crystal, symmetry, case, measured, functional, remark, ionization potential [eV]
(001)-oriented monoclinic Na2Be2O3 surface, #14, film thickness 9.8 Å, -, r²SCAN+D3(BJ), -, 4.9
WMoS4, Pmma, "sheet, 2 layers", -, hybrid DFT (HSE06), -, 5.8
trigonal Ge2Sc2Se5, #164, "2D sheet, 2-layer slab", -, rev-vdW-DF2, -, 6.0
MoSSe, Pnma, "sheet, 1 layer", -, HSE06@PBE, -, 5.7
BaCl2, -, "(10-10) thin film, thickness: approx. 14 Å", -, PBEsol+SOC, -, 6.8
GaSb, -, "(10-10) thin film, thickness: approx. 11 Å", -, HSE06@PBE, -, 4.7
GeSb2STe3, -, 2D sheet, -, hybrid DFT (HSE06), doubtful, 5.1
(001)-oriented monoclinic Ge2Si3 surface, #12, "film thickness: 16.0 Å, termination: H", -, HSE06@PBE, -, 5.0
(010)-oriented orthorhombic SnGeN2 surface, #46, film thickness 11.7 Å, -, SCAN, -, 4.6
CrCl3, -, 2D sheet, -, DFT (PBE), -, 6.7
(11-20)-oriented trigonal InGa2AsSb2 surface, #156, film thickness 8.8 Å, -, DFT (PBE), -, 4.7
GaS, R-3m, "sheet, 3 layers", GaS (P63/mmc): ionisation energy = 6.5 eV, PBE+D3(BJ), -, 5.8
(110)-oriented rock-salt NaBr surface, -, film thickness 8.4 Å, -, DFT (PBEsol), -, 6.0
hexagonal As2Si3O9, #176, "2D sheet, 2-layer slab", -, hybrid DFT (HSE06), -, 7.6
CuInO2, R3m, "(11-20) surface, 7.0 Å film", -, DFT (PBE), -, 4.6
hexagonal BN, #187, "2D sheet, 1L", -, DFT (LDA), -, 6.2
(110)-oriented cubic Li3Sb surface, #225, film thickness 13.9 Å, "Li3Sb (α, Na3As type, P63/mmc): ionisation energy = 3.9 eV (photoemissive threshold)", DFT (PBEsol), -, 3.9
sapphire (Al2O3), -, "(0001) surface plane, film thickness 6.6 Å", -, DFT (r2SCAN), -, 7.2
(110)-oriented tetragonal MgHfN2 surface, #122, film thickness 8.6 Å, -, LAK, -, 4.2
monoclinic GaAlO3, C2/m, "(001) surface, 5.6 Å film", -, DFT (PBE), -, 6.7
(010)-oriented monoclinic MgZn2S3 surface, #8, film thickness 11.5 Å, -, DFT (LDA), -, 6.1
(001)-oriented orthorhombic BiSeCl surface, #62, film thickness 15.6 Å, -, HSE06@PBE, -, 6.5
(11-20)-oriented rhombohedral AlBN2 surface, #160, film thickness 5.7 Å, -, PW91, -, 5.3
(010)-oriented monoclinic Ge5STe4 surface, #8, film thickness 4.1 Å, -, DFT (LDA), -, 4.7